Calculated properties

| formula | symmetry | case | theory | remark | result |
|---|---|---|---|---|---|
| amorphous-phase MgSiO3 | - | one Ar atom, deepest energy well in a single cell, centered 2.69 Å from the closest atom of the undisturbed matrix, with a closest contact of 2.82 Å between Ar and O | rev-vdW-DF2 on r2SCAN+rVV10 geometries | not checked against measurements; a learned potential made the glass | ΔE_sol (free gas → dissolved state, negative if exothermic) 0.06 eV |
| bare Rh(111) surface | - | ordered monolayer of the carboxylic acid C3H6O2 (R-COOH → RCOO* + ½ H2, R = ethyl), 5.36 × 10¹⁴ molecules/cm², 1 per cell | rev-vdW-DF2 | - | mean number of adsorbate–substrate bonds 2 per molecule; avg. bond length, adsorbate O to substrate Rh 2.08 angstrom |
| the reaction SiH3CH3* → CH3* + SiH3* on Si-terminated Mo3Si(110) precovered with 17.7 F per nm² | - | 1.35 nm² cell | harmonic transition-state theory on optB88-vdW//rev-vdW-DF2 | the same calculation in rev-vdW-DF2 missed its lab check on clean surfaces' barriers; the surface itself rearranges; the layer rearranges into a higher form than its reference, and a lower one may exist; only an estimate, as no saddle converged | log10(k1/s⁻¹), forward step, T = 200 °C -31.3; log10(k1/s⁻¹), forward step, T = 300 °C -24.1; log10(k1/s⁻¹), forward step, T = 400 °C -19.0; 300 °C reverse rate constant per site at unit coverages, log10(k/s⁻¹) 2.4; common logarithm of the reaction probability per surface collision from the gas phase at 300 °C, layer blocking not included -35.8 |
| rutile stannic oxide | - | Cd on the Sn site, charge +1, spin 3/2, about C1 symmetry, nucleus: Cd with 6 O at 2.11 to 2.31 Å, part of the defect, 2.3 Å from the atom with the most spin | HSE06 | - | local spin population from Voronoi analysis 0.145 electrons; s-projected spin magnetization within the atom's PAW sphere -0.029 electrons; p-projected spin magnetization within the atom's PAW sphere -0.025 electrons; d-projected spin magnetization within the atom's PAW sphere 0.187 electrons; f-electron spin density integrated over the atomic PAW sphere 0.001 electrons |
| chlorine loss from adsorbed SiCl3F (SiCl3F* → SiCl2F* + Cl*) on the Ni/Si-terminated NiSi(010) slab with bulk axes b < a < c | - | - | rev-vdW-DF2 | not checked against measurements | energy change of the surface reaction, each species adsorbed on its own -1.14 eV |
| OsAl | Pm-3m | - | PBEsol + non-self-consistent spin-orbit coupling on rescaled r2SCAN geometries | not checked against measurements | bulk Sharvin conductance per unit area in the [001] direction at 300 K 1.21 ×10¹⁵ S/m² |
| single In adatom on Si(100)-(2×1):Cl (1 Cl per Si dimer atom) | - | - | HSE06//r2SCAN+rVV10 | the same calculation in r2SCAN+rVV10 missed its lab check on barriers; may depend on the cell and k-mesh | adatom migration barrier for hopping in the most favorable direction 0.279 eV; ΔE_hop, second easiest direction 0.322 eV |
| cleavage of the Ge-O bond in GeF3-OSi(OH)3 (a model cluster for Ge silicate) by aqueous H3PO4 | - | explicit solvation by 3 further H2O, 1 mol dm⁻³ etchant, by an associative mechanism | r2SCAN-D4/SMD//B3LYP-D4 | this method missed its lab check; the change with temperature is unreliable | base-10 logarithm of the per-bond Eyring rate in s⁻¹ at 80 °C and an etchant concentration of 1 mol L⁻¹ 4.7; base-10 logarithm of the per-bond Eyring rate in s⁻¹ at 160 °C and an etchant concentration of 1 mol L⁻¹ 6.1 |